Computed values

CoPuF6 (R-3, #148) by r²SCAN+U shifted to the HSE06 gap → refractive index at 589 nm (across c) 1.65, refractive index at 589 nm (along c) 1.73
Ag(NH3)I (P2_1/m, #11) by r²SCAN+rVV10 shifted to the HSE06 gap → refractive index at 589 nm (along b) 2.02, refractive index at 589 nm (at 3° from c) 2.05, refractive index at 589 nm (nearly perpendicular to the bc plane) 2.17
Gd3MnAlS7 (P6_3, #173) by r²SCAN shifted to the HSE06 gap → refractive index at 589 nm (across c) 2.61, refractive index at 589 nm (along c) 2.65
Ca5Si2Te2 (Cmce, #64) by r²SCAN+rVV10 shifted to the HSE06 gap → refractive index at 589 nm (along a) 3.73, refractive index at 589 nm (along b) 3.72, refractive index at 589 nm (along c) 3.96
CsPuNbO6 (Imma, #74) by r²SCAN shifted to the HSE06 gap → refractive index at 589 nm (along a) 2.36, refractive index at 589 nm (along b) 2.47, refractive index at 589 nm (along c) 2.30
K2PtSe2 (Immm, #71) by r²SCAN+rVV10 shifted to the HSE06 gap → refractive index at 589 nm (along a) 2.98, refractive index at 589 nm (along b) 2.61, refractive index at 589 nm (along c) 2.08
BaAgBiTe3 (P2_1/m, #11) by r²SCAN+rVV10 shifted to the HSE06 gap → refractive index at 589 nm (at 25° from a) 4.06, refractive index at 589 nm (at 39° from c) 4.30, refractive index at 589 nm (along b) 4.61
K2NaSnF8 (P2/m) by r²SCAN shifted to the HSE06 gap → refractive index at 589 nm (at 38° from a) 1.35, refractive index at 589 nm (along b) 1.36, refractive index at 589 nm (at 37° from c) 1.47
Bi2S2ICl (Pmm2) by r²SCAN+rVV10 shifted to the HSE06 gap → refractive index at 589 nm (along a) 3.24, refractive index at 589 nm (along b) 5.12, refractive index at 589 nm (along c) 3.04
Rb4TeS (P4/mmm, #123) by r²SCAN+rVV10 shifted to the HSE06 gap → refractive index at 589 nm (across c) 1.93, refractive index at 589 nm (along c) 1.95
Li2PuI6 (P-31m, #162) by r²SCAN+rVV10 shifted to the HSE06 gap → refractive index at 589 nm (across c) 2.07, refractive index at 589 nm (along c) 2.10
Na3TcO4 (P2/c) by r²SCAN shifted to the HSE06 gap → refractive index at 589 nm (perpendicular to the ab plane) 1.82, refractive index at 589 nm (along a) 1.93, refractive index at 589 nm (along b) 2.41
Li2LaTbO2Se2 (P4mm, #99) by r²SCAN shifted to the HSE06 gap → refractive index at 589 nm (across c) 2.38, refractive index at 589 nm (along c) 2.28
MnC6O2N6H8 (C2/m, #12) by r²SCAN+rVV10 shifted to the HSE06 gap → refractive index at 589 nm (at 5° from a) 1.46, refractive index at 589 nm (nearly perpendicular to the ab plane) 1.57, refractive index at 589 nm (along b) 1.87
sodium aluminum double tungstate (C2/c, #15) by r²SCAN shifted to the HSE06 gap → refractive index at 589 nm (along a) 1.85, refractive index at 589 nm (along b) 1.86, refractive index at 589 nm (along c) 1.89; vs expt.: NaAlW2O8 (orthorhombic): refractive index = 1.658 (at 589 nm, least principal value), refractive index = 1.702 (at 589 nm, greatest principal value)
AgBiF4 (I4_1md, #109) by r²SCAN shifted to the HSE06 gap+SOC → refractive index at 589 nm (across c) 1.72, refractive index at 589 nm (along c) 1.74